Simulation summary

Task: estimate the RPBE ΔSCF on r²SCAN+rVV10 geometries result for a surface Cu atom (bonded to 12 Cu; 2.0 Å below the surface's top heavy atom; one of 16 alike) of bare Cu(111).
Answer: Cu 2p3/2 XPS peak position on a Fermi-referenced binding-energy scale calibrated with one measured line 932.78 eV and ΔEB(Cu 2p3/2) relative to the substrate line -0.03 eV